At the r2SCAN level, orthorhombic AcN2Pr [Cmmm] (remark: 4f moments left out) shows a net spin moment of 0.00 Bohr magnetons per atom.

According to r2SCAN, tetragonal potassium ferrate(V) [I-42m] has a net spin moment of 0.00 Bohr magnetons per atom.

According to r2SCAN+U, orthorhombic BeMo2O4 [Ima2] has a net spin moment of 0.00 Bohr magnetons per atom.

According to r2SCAN+rVV10, Th2CCl2 [P-3m1] has a net spin moment of 0.00 Bohr magnetons per atom.

According to r2SCAN+rVV10, rhombohedral FMgO3P [R-3] has a net spin moment of 0.00 Bohr magnetons per atom.

According to r2SCAN+D4, tetragonal GST-415 [I4/m] has a net spin moment of 0.00 Bohr magnetons per atom.

At the r2SCAN level, cubic RuTcTi2 [Fm-3m] shows a net spin moment of 0.00 Bohr magnetons per atom.

At the r2SCAN+U level, LiWO3 [Cc] (remark: the magnetic order is undecided) shows a net spin moment of 0.20 Bohr magnetons per atom.

According to r2SCAN, hexagonal Pb3SeZr5 [P6_3/mcm] has a net spin moment of 0.00 Bohr magnetons per atom.

At the r2SCAN level, alpha-TiNBr [Pmmn] shows a net spin moment of 0.00 Bohr magnetons per atom.

At the r2SCAN+U level, hexagonal F6VZr [P6_3/mmc] shows a net spin moment of 0.00 Bohr magnetons per atom.

According to r2SCAN, tetragonal Bi4La2Mg [P-4m2] has a net spin moment of 0.00 Bohr magnetons per atom.

At the PBE level, rhombohedral La2MgNiO6 [R-3] shows a net spin moment of 0.00 Bohr magnetons per atom.

At the PBEsol level, B2 nickel monoaluminide [Pm-3m] shows a net spin moment of 0.00 Bohr magnetons per atom.

According to r2SCAN, orthorhombic GaRu2Sc6 [Immm] has a net spin moment of 0.00 Bohr magnetons per atom.

At the r2SCAN+U+rVV10 level, orthorhombic Cl8K3Mo2O2 [Fmmm] (remark: the magnetic order is undecided) shows a net spin moment of 0.00 Bohr magnetons per atom.